First-principles data

Compound; Case; Functional; Remark; Result
one F atom replacing one O atom in amorphous In-Ga oxide (In:Ga atomic ratio 1:5); relative to half a molecule each of F2 and O2, electron chemical potential at the CBM, O site originally bonded to Ga at 1.83, 1.95 and 1.95 Å; r²SCAN; "a learned potential made the glass; not checked against measurements; one site in one model; in a larger cell the conduction band may take its electrons"; defect formation energy, q = -1 0.68 eV
interstitial H near the interface of nitrided SiO2 on 4H-SiC(11-20); 6.8 Å into the 4H-SiC from interface 2, bonded to 1 C at charge +1, bonded to 4 Si at charge -1; HSE06; one site in one model; "net spin magnetic moment in charge state +1 0.00 μ_B; minimum bond length at the H atom (H–C bond), charge state +1 1.11 Å; IAO charge of the H atom, charge state +1 0.27 e"
methyl-terminated OSG (SiCOH) with Me/Si ≈ 0.67 (Si27C18O45H54 cell); one Xe atom, lowest-energy interstitial site of one cell, centre 3.21 Å from the nearest pristine host atom, shortest contact with the host Xe···H 3.30 Å, static configuration; r2SCAN+rVV10; the glass is a bond-switching model; "q_Bader(Xe) 0.02 e; maximum atomic displacement of the glass 0.12 Å; glass deformation energy E_def 0.01 eV"
the aqueous cleavage of the Si-Ge bond of SiHF2-GeH3 (a cluster model of SiGe) by F⁻; 3 further explicit waters, etchant at 1 mol/L, associative path; LC-ωPBE-D3(BJ)/SMD//B3LYP-D4; "this method missed its lab check; in ωB97M-V/SMD it lies below a neighboring minimum, so is no barrier from that side"; "ΔG_TS2 relative to the free reactants (Si-O bond forming, T = 25 °C) 29.8 kJ mol⁻¹; Gibbs free energy change at 25 °C from the separated reactants to transition state 4 (in which 2 H transfers occur) 28.1 kJ mol⁻¹"